Simulation summary

orthorhombic Si2GeO6 (#46) by rigid-ion Morse (force field) (remark: doubtful: the cell and its end members may not have kept one structure) => mixing energy relative to SiO2 and GeO2 in the Ibam structure 13.55 meV atom⁻¹